DFT results

With DFT (PBE), we obtain for the (11-20) surface of Na3Cl2I (space group P-3m1) (8.5 Å film) an ionization potential (IP) of 5.65 eV. With HSE06@PBE, we obtain for the (001) surface of CsAgCl2 (space group Cmcm) (5.8 Å film) an ionization potential (IP) of 6.64 eV. Calculations on ordered GaP0.8As0.2(010) (space group Cm, No. 8) (7.9 Å film) with DFT (PBE) yield an ionization potential (IP) of 5.29 eV. With HSE06 hybrid DFT, we obtain for ordered PbS0.25Se0.75(110) (space group P4/mmm, No. 123) (15.1 Å film) an ionization potential (IP) of 4.65 eV. With DFT-LDA, we obtain for a sheet of MoSTe (space group Cm) (1 layer) (remark: doubtful) an ionization potential (IP) of 5.54 eV. With PBE+D3(BJ), we obtain for Al2NP(11-20) (space group P3m1, No. 156) (8.7 Å film) an ionization potential (IP) of 5.02 eV. Calculations on fluorite-type BaCl2(111) (16.7 Å film) with r2SCAN meta-GGA yield an ionization potential (IP) of 7.44 eV. With DFT-LDA, we obtain for a two-dimensional crystal of InSbSeTe2 (space group R3m, No. 160) (1 layer) (remark: doubtful) an ionization potential (IP) of 4.00 eV. Calculations on Ga2Al3P2As3(010) (space group Cm, No. 8) (7.9 Å film) with DFT (PBEsol) yield an ionization potential (IP) of 5.38 eV. Calculations on ordered Ga0.5Al0.5N(110) (space group P4/mmm, No. 123) (14.5 Å film) with DFT-LDA yield an ionization potential (IP) of 4.67 eV. With HSE06@PBE, we obtain for In2GaP3(11-20) (space group P3m1, No. 156) (6.1 Å film) an ionization potential (IP) of 5.69 eV. Calculations on the (010) surface of Au2O3 (space group Fdd2) (9.7 Å film) with DFT (PBE) yield an ionization potential (IP) of 6.54 eV. With PBE0@PBE, we obtain for a (0001)-oriented slab of In2O3 (about 10 Å thick) an ionization potential (IP) of 7.98 eV. With DFT (PBEsol), we obtain for wurtzite GaP(10-10) (6.6 Å film) an ionization potential (IP) of 5.30 eV. In the lab, GaP (F-43m) shows an ionisation energy of 6 eV (approximate). With PBE+D2, we obtain for LiI(10-10) (space group P6_3mc, No. 186) (4.0 Å film) an ionization potential (IP) of 6.62 eV. Experimentally, LiI (Fm-3m) has an ionisation energy of 7.3 eV (photoemission threshold). With PBE+D3(BJ), we obtain for a two-dimensional crystal of In2GaSe2S (space group Cm, No. 8) (1 layer) (remark: doubtful) an ionization potential (IP) of 5.89 eV.